First-principles data

cubic zinc-blende Al₀.₆₇Sc₀.₃₃N with 8.33% of the cations substituted by Zn and 8.33% by Si, stress-free, one quasi-random Al24Sc16Si4Zn4N48 cell by HSE06 on r²SCAN+rVV10 geometries (remark: not checked against measurements) => ΔE_v relative to wurtzite (anion alignment) 0.09 eV, ΔE_c relative to wurtzite (anion-aligned) -0.50 eV